Calculated properties

An O atom (bonded to 2 In and 2 Zn; to 2 In and 1 Zn without the defect; 2.51 Å from the defect) at an O vacancy holding two H (charge 0; as two H on metals; the missing O was bonded to 2 In and 2 Zn; nearest metals In at 2.1 Å, Zn at 2.3 Å, In at 2.4 Å, Zn at 2.6 Å and Zn at 3.7 Å) in amorphous phase of In-Ga-Zn-O with 5:1:3 cation stoichiometry was studied in HSE06 on r²SCAN geometries (remark: such values missed their lab check; a learned potential made the glass), where its quadrupole coupling C_Q of ¹⁷O equals 2.54 MHz.
Within HSE06 on r²SCAN geometries, an O atom (bonded to 1 In and 3 Zn; 2.98 Å from the defect) at an O vacancy (charge 0; the missing O was bonded to 2 In and 2 Zn; nearest metals Zn at 1.8 Å, In at 2.2 Å, In at 2.2 Å, Zn at 2.4 Å and Zn at 3.1 Å) in amorphous In-Zn oxide (In:Zn = 1:3) (remark: such values missed their lab check; a learned potential made the glass; it may ionize in a larger cell) is found to have a quadrupole coupling C_Q of ¹⁷O of -2.55 MHz.
An O atom (bonded to 2 In and 1 Ga at 1.84 to 2.09 Å) in amorphous In-Ga oxide (In:Ga = 1:2) (defect-free, quenched sample 8) was studied in r²SCAN with semicore states (remark: such values missed their lab check; a learned potential made the glass), where its quadrupole coupling C_Q of ¹⁷O equals -4.71 MHz.
An O atom (bonded to 2 In and 2 Zn; 3.52 Å from the defect) at interstitial H (charge +1; as a hydroxyl; nearest metals Ga at 2.6 Å, Ga at 2.6 Å, In at 2.7 Å, Zn at 2.8 Å and Ga at 2.8 Å) in amorphous In-Ga-Zn oxide (In:Ga:Zn = 2:3:1) was studied in r²SCAN (remark: such values missed their lab check; a learned potential made the glass; includes a lasting rearrangement of the glass), where its quadrupole coupling C_Q of ¹⁷O equals -1.82 MHz and its field-gradient asymmetry η equals 0.67.
An O atom (bonded to 3 In and 1 Zn; 2.40 Å from the defect) at an O vacancy (charge +2; the missing O was bonded to 4 In; nearest metals In at 2.2 Å, In at 2.6 Å, In at 2.7 Å, In at 3.1 Å and In at 3.6 Å) in amorphous phase of In-Ga-Zn-O with 3:1:1 cation stoichiometry was studied in LAK on r²SCAN geometries (remark: such values missed their lab check; a learned potential made the glass), where its quadrupole coupling C_Q of ¹⁷O equals 3.27 MHz.
Within LAK on r²SCAN geometries, an O atom (bonded to 1 Ga and 2 Zn; 3.75 Å from the defect) at interstitial H (charge +1; as a hydroxyl; nearest metals Ga at 2.4 Å, Zn at 2.6 Å, Ga at 2.7 Å, Ga at 2.9 Å and Zn at 3.0 Å) in amorphous phase of In-Ga-Zn-O with 1:3:2 cation stoichiometry (remark: such values missed their lab check; a learned potential made the glass) is found to have a quadrupole coupling C_Q of ¹⁷O of 3.93 MHz.
Within HSE06 on r²SCAN geometries, an O atom (neighbours Zn at 1.97 Å (which has 4 O), Zn at 2.08 Å (5 O), In at 2.17 Å (6 O), Zn at 2.37 Å (4 O); 2.57 Å from the defect) at interstitial H (charge -1; as H on metal; nearest metals Zn at 1.6 Å, In at 1.8 Å, Zn at 2.3 Å, Zn at 3.3 Å and In at 3.4 Å) in amorphous In-Zn mixed oxide with a molar In-to-Zn ratio of 1:2 (remark: such values missed their lab check; a learned potential made the glass; usually not the lowest form at this charge) is found to have a quadrupole coupling C_Q of ¹⁷O of -3.12 MHz and a field-gradient asymmetry η of 0.83.
Within HSE06 on r²SCAN geometries, an O atom (bonded to 2 Ga and 1 Zn; 3.16 Å from the defect) at an O vacancy with one H 2.8 Å away (charge -1; as H on metal; the missing O was bonded to 3 Ga; the metals nearest to the vacant site are Ga at 1.5 Å, Ga at 1.6 Å, Ga at 2.3 Å, Ga at 2.9 Å and Ga at 3.1 Å) in amorphous Ga-Zn mixed oxide with a molar Ga-to-Zn ratio of 5:1 (remark: such values missed their lab check; a learned potential made the glass; metals trap two of the electrons) is found to have a quadrupole coupling C_Q of ¹⁷O of 5.32 MHz.
An O atom (of a hydroxyl; neighbours Zn at 2.07 Å (which has 4 O), In at 2.15 Å (5 O), In at 2.35 Å (6 O); H at 0.995 Å; 0.99 Å from the defect) at an O vacancy holding two H (charge +2; as one H on metal and a hydroxyl; the missing O was bonded to 2 In and 2 Zn; nearest metals Zn at 1.8 Å, In at 2.4 Å, In at 2.4 Å, Zn at 2.8 Å and Zn at 3.6 Å) in amorphous In-Zn oxide (In:Zn = 1:5) was studied in r²SCAN (remark: such values missed their lab check; a learned potential made the glass), where its quadrupole coupling C_Q of ¹⁷O equals -4.49 MHz and its field-gradient asymmetry η equals 0.71.
An O atom (bonded to 1 In and 3 Zn; 3.45 Å from the defect) at an O vacancy holding one H (charge +1; as H on metal; the missing O was bonded to 3 In; nearest metals In at 2.1 Å, In at 2.3 Å, In at 2.5 Å, Zn at 3.4 Å and In at 3.5 Å) in amorphous phase of In-Ga-Zn-O with 5:1:6 cation stoichiometry was studied in HSE06 on r²SCAN geometries (remark: such values missed their lab check; a learned potential made the glass), where its quadrupole coupling C_Q of ¹⁷O equals -2.68 MHz.
Within r²SCAN with semicore states, an O atom (bonded to 2 In and 2 Zn at 1.99 to 2.32 Å) in amorphous In-Zn mixed oxide with a molar In-to-Zn ratio of 2:1 (no defects, quench #8) (remark: such values missed their lab check; a learned potential made the glass) is found to have a quadrupole coupling C_Q of ¹⁷O of 2.39 MHz.
Within HSE06 on r²SCAN geometries, an O atom (bonded to 1 In and 2 Ga; 3.41 Å from the defect) at interstitial H (charge +1; as a hydroxyl; nearest metals Ga at 2.3 Å, Ga at 2.5 Å, Ga at 2.6 Å, Ga at 3.0 Å and Ga at 3.2 Å) in amorphous In-Ga mixed oxide with a molar In-to-Ga ratio of 1:5 (remark: such values missed their lab check; a learned potential made the glass) is found to have a quadrupole coupling C_Q of ¹⁷O of 4.27 MHz.
An O atom (bonded to 2 In and 1 Ga at 1.82 to 2.08 Å) in amorphous In-Ga mixed oxide with a molar In-to-Ga ratio of 2:1 (no defects, quench #8) was studied in LAK on r²SCAN geometries (remark: such values missed their lab check; a learned potential made the glass), where its quadrupole coupling C_Q of ¹⁷O equals 5.33 MHz.
Within HSE06 on r²SCAN geometries, an O atom (bonded to 3 Ga; 3.65 Å from the defect) at interstitial H (charge -1; as a hydroxyl; nearest metals Ga at 2.5 Å, Ga at 2.5 Å, Ga at 2.7 Å, Ga at 2.9 Å and Ga at 3.1 Å) in glassy Ga2O3 (remark: such values missed their lab check; a learned potential made the glass; metals trap two of the electrons) is found to have a quadrupole coupling C_Q of ¹⁷O of 6.52 MHz.
An O atom (bonded to 4 In; 3.48 Å from the defect) at an O vacancy holding one H (charge -1; as H on metal; the missing O was bonded to 4 In; nearest metals In at 2.0 Å, In at 2.3 Å, In at 2.3 Å, In at 2.3 Å and In at 3.6 Å) in amorphous In-Ga mixed oxide with a molar In-to-Ga ratio of 3:1 was studied in r²SCAN (remark: such values missed their lab check; a learned potential made the glass; it may ionize in a larger cell; metals trap two of the electrons, and in HSE06 such forms are almost never as stable as charge +1), where its quadrupole coupling C_Q of ¹⁷O equals -2.41 MHz and its field-gradient asymmetry η equals 0.25.
Within HSE06 on r²SCAN geometries, an O atom (bonded to 2 In, 1 Ga and 1 Zn; 2.67 Å from the defect) at an O vacancy with one H 2.6 Å away (charge -1; as H on metal; the missing O was bonded to 2 In and 2 Zn; the metals nearest to the vacant site are In at 1.6 Å, In at 2.0 Å, Zn at 2.2 Å, Zn at 2.3 Å and Ga at 3.4 Å) in low-density non-crystalline InGaZnO4 (mass density 5.24 g/cm³) (remark: such values missed their lab check; a learned potential made the glass; metals trap two of the electrons, and in HSE06 such forms are almost never as stable as charge +1) is found to have a quadrupole coupling C_Q of ¹⁷O of 2.99 MHz.
An O atom (bonded to 4 In; 2.63 Å from the defect) at an O vacancy (charge +2; the missing O was bonded to 3 In and 1 Zn; nearest metals In at 2.2 Å, In at 2.3 Å, Zn at 2.7 Å, In at 2.7 Å and In at 3.4 Å) in amorphous In-Zn mixed oxide with a molar In-to-Zn ratio of 5:1 was studied in HSE06 on r²SCAN geometries (remark: such values missed their lab check; a learned potential made the glass), where its quadrupole coupling C_Q of ¹⁷O equals -2.01 MHz.
Within r²SCAN, an O atom (bonded to 2 Ga and 2 Zn; 3.11 Å from the defect) at interstitial H (charge -1; as H on metal; nearest metals Zn at 1.7 Å, Zn at 1.7 Å, Ga at 3.1 Å, Ga at 3.2 Å and Ga at 3.4 Å) in amorphous Ga-Zn mixed oxide with a molar Ga-to-Zn ratio of 1:1 (remark: such values missed their lab check; a learned potential made the glass; usually not the lowest form at this charge) is found to have a quadrupole coupling C_Q of ¹⁷O of 3.49 MHz and a field-gradient asymmetry η of 0.78.
An O atom (bonded to 2 Ga and 1 Zn at 1.83 to 1.89 Å) in amorphous phase of In-Ga-Zn-O with 2:1:3 cation stoichiometry (no defects, quench #6) was studied in LAK on r²SCAN geometries (remark: such values missed their lab check; a learned potential made the glass), where its quadrupole coupling C_Q of ¹⁷O equals 4.82 MHz.
Within r²SCAN, an O atom (bonded to 1 Ga and 2 Zn; 3.59 Å from the defect) at interstitial H (charge -1; as H on metal; nearest metals Zn at 1.7 Å, Zn at 1.8 Å, Zn at 2.8 Å, Zn at 3.3 Å and Zn at 3.4 Å) in amorphous Ga-Zn mixed oxide with a molar Ga-to-Zn ratio of 1:5 (remark: such values missed their lab check; a learned potential made the glass; usually not the lowest form at this charge) is found to have a quadrupole coupling C_Q of ¹⁷O of 4.41 MHz and a field-gradient asymmetry η of 0.35.
Within r²SCAN with semicore states, an O atom (bonded to 2 In, 1 Ga and 1 Zn at 1.82 to 2.40 Å) in amorphous phase of In-Ga-Zn-O with 2:1:1 cation stoichiometry (no defects, quench #8) (remark: such values missed their lab check; a learned potential made the glass) is found to have a quadrupole coupling C_Q of ¹⁷O of -3.15 MHz.
Within LAK on r²SCAN geometries, an O atom (bonded to 2 In and 2 Zn at 1.92 to 2.27 Å) (the lower in coupling of 2 such) in amorphous In-Zn mixed oxide with a molar In-to-Zn ratio of 1:1 (no defects, quench #7) (remark: such values missed their lab check; a learned potential made the glass) is found to have a quadrupole coupling C_Q of ¹⁷O of 1.76 MHz.
An O atom (bonded to 2 Ga and 2 Zn; to 1 Ga and 2 Zn without the defect; 2.59 Å from the defect) at interstitial H (charge -1; as a hydroxyl; nearest metals Ga at 2.4 Å, Ga at 2.4 Å, Ga at 2.7 Å, Zn at 2.8 Å and Ga at 3.1 Å) in amorphous Ga-Zn oxide (Ga:Zn = 2:1) was studied in HSE06 on r²SCAN geometries (remark: such values missed their lab check; a learned potential made the glass; metals trap two of the electrons; includes a lasting rearrangement of the glass), where its quadrupole coupling C_Q of ¹⁷O equals -3.00 MHz.
An O atom (bonded to 2 In and 2 Zn; 2.87 Å from the defect) at an O vacancy holding two H (charge 0; as two H on metals; the missing O was bonded to 2 Ga and 1 Zn; nearest metals Zn at 1.7 Å, Ga at 1.9 Å, Ga at 2.1 Å, Ga at 3.1 Å and Zn at 3.3 Å) in amorphous In-Ga-Zn oxide (In:Ga:Zn = 1:2:1) was studied in HSE06 on r²SCAN geometries (remark: such values missed their lab check; a learned potential made the glass), where its quadrupole coupling C_Q of ¹⁷O equals 4.28 MHz.
Within HSE06 on r²SCAN geometries, an O atom (bonded to 1 In and 2 Ga; 3.18 Å from the defect) at interstitial H (charge -1; as a hydroxyl; nearest metals Ga at 2.3 Å, Zn at 2.6 Å, Ga at 2.6 Å, In at 2.8 Å and Zn at 2.9 Å) in amorphous phase of In-Ga-Zn-O with 1:4:1 cation stoichiometry (remark: such values missed their lab check; a learned potential made the glass; metals trap two of the electrons, and in HSE06 such forms are almost never as stable as charge +1; includes a lasting rearrangement of the glass) is found to have a quadrupole coupling C_Q of ¹⁷O of 5.23 MHz.
An O atom (bonded to 4 Zn; 2.53 Å from the defect) at interstitial H (charge +1; as a hydroxyl; nearest metals Zn at 2.4 Å, Zn at 2.4 Å, Zn at 2.4 Å, Ga at 2.6 Å and Zn at 2.8 Å) in amorphous Ga-Zn mixed oxide with a molar Ga-to-Zn ratio of 1:2 was studied in LAK on r²SCAN geometries (remark: such values missed their lab check; a learned potential made the glass; includes a lasting rearrangement of the glass), where its quadrupole coupling C_Q of ¹⁷O equals -1.32 MHz.
An O atom (bonded to 3 In; 3.00 Å from the defect) at an O vacancy (charge 0; the missing O was bonded to 3 In; nearest metals In at 1.8 Å, In at 2.0 Å, In at 2.6 Å, In at 3.5 Å and In at 3.8 Å) in amorphous In2O3 was studied in r²SCAN (remark: such values missed their lab check; a learned potential made the glass; the structure isn't a minimum in HSE06), where its quadrupole coupling C_Q of ¹⁷O equals 5.52 MHz and its field-gradient asymmetry η equals 0.40.
An O atom (neighbours Ga at 1.84 Å (which has 4 O), Zn at 1.92 Å (4 O), Zn at 2.04 Å (4 O), Zn at 2.39 Å (4 O); 2.91 Å from the defect) at an O vacancy holding one H (charge -1; as H on metal; the missing O was bonded to 1 In, 1 Ga and 1 Zn; nearest metals Ga at 1.5 Å, Zn at 1.9 Å, In at 2.0 Å, Zn at 3.4 Å and Zn at 3.7 Å) in amorphous phase of In-Ga-Zn-O with 2:1:2 cation stoichiometry was studied in r²SCAN (remark: such values missed their lab check; a learned potential made the glass; it may ionize in a larger cell; metals trap two of the electrons, and in HSE06 such forms are almost never as stable as charge +1), where its quadrupole coupling C_Q of ¹⁷O equals -3.60 MHz and its field-gradient asymmetry η equals 0.42.
Within LAK on r²SCAN geometries, an O atom (bonded to 1 In, 1 Ga and 2 Zn; 2.90 Å from the defect) at an O vacancy holding two H (charge 0; as two H on metals; the missing O was bonded to 1 Ga and 3 Zn; nearest metals Ga at 1.6 Å, Zn at 2.1 Å, Zn at 2.2 Å, Zn at 2.7 Å and Zn at 3.4 Å) in amorphous phase of In-Ga-Zn-O with 1:3:6 cation stoichiometry (remark: such values missed their lab check; a learned potential made the glass) is found to have a quadrupole coupling C_Q of ¹⁷O of -2.87 MHz.
Within r²SCAN with semicore states, an O atom (bonded to 3 In and 1 Ga at 2.07 to 2.23 Å) in amorphous phase of In-Ga-Zn-O with 3:2:1 cation stoichiometry (no defects, quench #8) (remark: such values missed their lab check; a learned potential made the glass; the sign means little, as η is near 1) is found to have a quadrupole coupling C_Q of ¹⁷O of -2.12 MHz.
An O atom (bonded to 2 In and 1 Ga; 2.66 Å from the defect) at an O vacancy with one H 2.5 Å away (charge -1; as H on metal; the missing O was bonded to 3 In; the metals nearest to the vacant site are In at 1.6 Å, In at 1.9 Å, In at 2.2 Å, Ga at 3.2 Å and In at 3.5 Å) in amorphous In-Ga mixed oxide with a molar In-to-Ga ratio of 1:1 was studied in LAK on r²SCAN geometries (remark: such values missed their lab check; a learned potential made the glass; metals trap two of the electrons, and in HSE06 such forms are almost never as stable as charge +1), where its quadrupole coupling C_Q of ¹⁷O equals 4.78 MHz.